When VO2F (space group P1) is calculated with HSE06, the computed band gap is 3.16 eV. We ran r2SCAN on CDO-type zeolite SiO2 (space group Cmcm) and found that its effective mass of electrons is 0.63 m_e. Experiment gives SiO2 (amorphous) an electron mass of 0.5 m_e (film, tunnelling effective mass, thermally grown thin oxide, Fowler-Nordheim tunnelling). When NaNpTiO5 (space group C2/c) is calculated with r2SCAN, the ΔE$_f$ is -3.04 eV atom⁻¹. When ScPaSe$_4$ (space group C2/m, no. 12) is calculated with r2SCAN+rVV10, the main component V$_{zz}$ of the EFG tensor at Sc is 0.73 ×10²¹ V/m², the EFG asymmetry (Sc) is 0.04, the magnitude of C$_Q$(Sc) is 3.90 MHz, the frequency of the uppermost Sc NQR line is 0.835 MHz, the main component V$_{zz}$ of the EFG tensor at Pa is 16.7 ×10²¹ V/m² and the EFG asymmetry (Pa) is 0.46.